First-principles data

* (110)-oriented ScZrZn2 surface in P4/mmm, film 4.6 angstroms in thickness: GGA-PBEsol electronic density of states near the Fermi level (within about 0.2 eV) 1.463 states/eV per atom
* orthorhombic iron disilicide, Na_Fe (site 2 of 2), 1 out of 16: PBEsol+DMFT largest lasting magnetic moment of any d shell in the paramagnetic regime 0.118 Bohr magnetons, largest instantaneous d-shell magnetic moment 1.574 Bohr magnetons
* LaB2 in P6/mmm: GGA-PBEsol cell length a 3.286 Å, cell length c 4.275 Å, calculated density 6.668 g/cm3, mean NN distance 2.217 Å, mean separation ⟨d⟩ between lanthanum and its 12 closest neighbors 2.858 Å
* Fe3Pt, (100)-cut slab, thickness: approx. 7 Å: HSE06 hybrid DFT computed band gap 0.00 eV